{"formula": "amorphous Si3N4 surface with 4.3 F atoms and 4.3 NH groups per nm²", "case": "tetrakis(dimethylamido)hafnium adsorbed, cell footprint 1.16 nm²", "xc": "transition-state theory on r2SCAN+rVV10", "remark": "not checked against measurements; one patch of a glass that a learned potential made; the slab has a lower form", "Arrhenius activation energy for molecular desorption (250 °C) [eV]": 1.24, "lg(A/s⁻¹) for desorption of the undissociated molecule, T = 250 °C": 21.9, "log10 of the first-order rate constant for molecular desorption in s⁻¹ at 150 °C": 7.1, "log10 of the first-order rate constant for molecular desorption in s⁻¹ at 250 °C": 10.0, "log10 of the first-order rate constant for molecular desorption in s⁻¹ at 350 °C": 11.9}
{"formula": "an extra H atom in amorphous WSi2", "case": "in one cell, at the highest saddle of the easiest endless path, with nearby atoms W 1.82, W 1.85, Si 2.01, Si 2.05 Å away, without zero-point energy", "xc": "RPBE on rescaled r2SCAN geometries", "remark": "not checked against measurements; a cell of the glass isn't fully settled; for H in metallic glasses such barriers are mostly above the measured ones; a learned potential made the glass", "per-atom permeation barrier relative to gaseous H2 [eV]": 1.12, "energy barrier to diffusion E_diff [eV]": 0.90}
{"formula": "nitrogen substituting for oxygen in amorphous InGaZnO4 with a low density of 4.75 g/cm³", "case": "oxygen position formerly bound to one gallium (1.86 Å) and three zinc atoms (1.96, 2.00, 2.07 Å)", "xc": "HSE", "remark": "a learned potential made the glass; not checked against measurements, and a related check on crystals missed; one site in one model", "(+/−) CTL above the VBM [eV]": 0.97}
{"formula": "B in place of one Mo atom in the top plane of the stepped Mo(321) surface", "xc": "r2SCAN+rVV10 on rescaled rev-vdW-DF2 geometries", "remark": "the same calculation in rev-vdW-DF2 missed its lab check on pure metals", "formation energy of substitutional B at the Mo site relative to BH3(g) − 3/2 H2(g) and Mo(s) [eV]": -1.63, "impurity segregation energy, E(this site) − E(same site type 4.0 Å deep) [eV]": -2.77}